DFT results

bare Rh(111), Cl atom (bonded to Al, and to Rh of the surface) of intact adsorbed AlMe2Cl, coverage 1.01 per nm²; r2SCAN on r2SCAN+rVV10 geometries (remark: partly dissociated, with a bond stretched by over 18%; at best metastable, as a reacted form is lower); Q_Bader of Cl (ground state) -0.68 e; Bader charge on Cl in the core-hole state, including the charge of the hole -0.09 e; Bader electrons gained by the adsorbate upon core-hole creation (overestimates the charge transfer) 0.52